Computed values

Q: What does ωB97M-V//ωB97X-D3(BJ) give for the gas-phase reaction MoH2Cp2 + Si(NH2)4 → MoH2(NHSi(NH2)3)Cp + CpH (second reactant: a molecular model of an amino group; surface modeled: silicon nitride) (remark: not checked against measurements; another of the model's groups binds in the highest saddle, which may lie too low)?
A: The ΔH‡(298 K) relative to separated reactants on the singlet surface is 171.1 kJ/mol.

Q: What does CCSD(T)//ωB97X-D3(BJ) give for the protonolysis reaction GeH₄(g) + HCOOH(g) → GeH₃OCHO(g) + H₂(g) (remark: the same calculation in ωB97M-V missed its lab check on activation energies; its basis overbinds saddles with such heavy atoms, so the barrier is probably too low)?
A: The ΔH‡(298 K) relative to separated reactants on the singlet surface is 162.3 kJ/mol.

Task: estimate the ωB97M-V//PBE0-D3(BJ) result for the gas-phase reaction V(OiPr)4 + NH3 → V(NH2)(OiPr)3 + iPrOH (remark: not checked against measurements; the barrier from the reactants' complex may be much higher).
Answer: enthalpy of activation at 298 K (one step, relative to separated reactants) 65.1 kJ/mol, one-step free-energy barrier at T = 298 K and p = 1 bar, measured from the isolated reactants 115 kJ/mol, one-step free-energy barrier at T = 500 K and p = 1 bar, measured from the isolated reactants 149 kJ/mol and one-step free-energy barrier at T = 700 K and p = 1 bar, measured from the isolated reactants 181 kJ/mol

Task: estimate the rev-vdW-DF2//PBE0-D3(BJ) result for the gas-phase reaction Al(iPr-amd)(C2H5)2 → AlH(iPr-amd)(C2H5) + C2H4 (iPr-amd: N,N'-diisopropylacetamidinate) (remark: the same calculation in ωB97M-V missed its lab check on main-group barriers).
Answer: enthalpy of activation at 298 K for a single step 189.8 kJ/mol

Task: estimate the PW6B95-D3(BJ)//ωB97X-D3(BJ) result for the protonolysis reaction BCl₃(g) + NH₃(g) → BCl₂NH₂(g) + HCl(g) (remark: the same calculation in ωB97M-V missed its lab check on activation energies).
Answer: ΔH‡(298 K) relative to separated reactants on the singlet surface 19.2 kJ/mol

Q: What does r2SCAN-D4//ωB97X-D3(BJ) give for the gas-phase reaction Hf(CH3)2Cp2 + SiF(OH)(OSiH3)2 → Hf(OSiF(OSiH3)2)(CH3)2Cp + CpH (second reactant: a molecular model of a silanol beside a fluoride; surface modeled: silica) (remark: not checked against measurements; part of the path wasn't followed, so the barrier may be higher)?
A: The ΔH‡(298 K) relative to separated reactants on the singlet surface is 40.5 kJ/mol.

Q: What does rev-vdW-DF2//ωB97M-V give for the gas-phase reaction SiClI3 → SiClI + I2 (remark: the same calculation in ωB97M-V missed its lab check on main-group barriers)?
A: The enthalpy of activation at 298 K for a single step is 252.7 kJ/mol.

Task: estimate the r2SCAN-D4//PBE0-D3(BJ) result for the gas-phase reaction SiH3(NiPr2) → SiH(NiPr2) + H2 (remark: the same calculation in ωB97M-V missed its lab check).
Answer: ΔH‡ (298 K), one step 233.5 kJ/mol

Task: estimate the CCSD(T)//PBE0-D3(BJ) result for the gas-phase reaction MgH2 + H2O → MgH(OH) + H2 (remark: not checked against measurements; the reactants first form a complex; the barrier from the reactants' complex may be much higher).
Answer: enthalpy of activation at 298 K (one step, relative to separated reactants) -37.5 kJ/mol

Q: What does CCSD(T)//PBE0-D3(BJ) give for the gas-phase reaction SiH2(NMe2)2 + HF → SiH2F(NMe2) + HNMe2 (remark: not checked against measurements; the barrier from the reactants' complex may be much higher)?
A: The enthalpy of activation at 298 K (one step, relative to separated reactants) is 8.6 kJ/mol.

Task: estimate the PBE0-D3(BJ)//ωB97X-D3(BJ) result for gas-phase silyl group transfer between BCl₃ and SiH₂Cl₂ producing BCl₂SiHCl₂ and HCl (remark: not checked against measurements).
Answer: ΔH‡(298 K) relative to separated reactants on the singlet surface 158.8 kJ/mol

Q: What does PW6B95-D3(BJ)//ωB97X-D3(BJ) give for the gas-phase oxidative addition of H₂O to Co(CO)₂(NO) to form CoH(OH)(CO)₂(NO) (remark: the same calculation in ωB97M-V missed its lab check on activation energies; spin-contaminated)?
A: The ΔH‡(298 K) relative to separated reactants on the singlet surface is 147.4 kJ/mol.

Task: estimate the ωB97M-V//PBE0-D3(BJ) result for the gas-phase reaction Si(NHEt)(OMe)3 → SiH(OMe)3 + HN=CHMe (remark: not checked against measurements).
Answer: ΔH‡ (298 K), one step 314.4 kJ/mol, ΔG^‡ for one step at 298 K, 1 bar 319 kJ/mol, ΔG^‡ for one step at 500 K, 1 bar 321 kJ/mol and ΔG^‡ for one step at 700 K, 1 bar 322 kJ/mol

Task: estimate the ωB97M-V//PBE0-D3(BJ) result for the gas-phase reaction Sr(NEt2)2 → SrH(NEt2) + EtN=CHMe (remark: not checked against measurements; the saddle lies below the separated products).
Answer: ΔH‡ (298 K), one step 82.0 kJ/mol, ΔG^‡ for one step at 298 K, 1 bar 85 kJ/mol, ΔG^‡ for one step at 500 K, 1 bar 86 kJ/mol and ΔG^‡ for one step at 700 K, 1 bar 87 kJ/mol

Task: estimate the CCSD(T)//ωB97X-D3(BJ) result for the gas-phase oxidative addition of NH₃ to Pt(CH₂CHCH₂)₂ to form PtH(CH₂CHCH₂)₂(NH₂) (remark: the same calculation in ωB97M-V missed its lab check on activation energies; its basis overbinds saddles with such heavy atoms, so the barrier is probably too low).
Answer: ΔH‡(298 K) relative to separated reactants on the singlet surface 169.1 kJ/mol

Task: estimate the ωB97M-V//PBE0-D3(BJ) result for the gas-phase reaction TiCp(OMe)3 + H2O → TiCp(OH)(OMe)2 + MeOH (remark: not checked against measurements; the barrier from the reactants' complex may be much higher).
Answer: enthalpy of activation at 298 K (one step, relative to separated reactants) 26.3 kJ/mol, one-step free-energy barrier at T = 298 K and p = 1 bar, measured from the isolated reactants 79 kJ/mol, one-step free-energy barrier at T = 500 K and p = 1 bar, measured from the isolated reactants 113 kJ/mol and one-step free-energy barrier at T = 700 K and p = 1 bar, measured from the isolated reactants 146 kJ/mol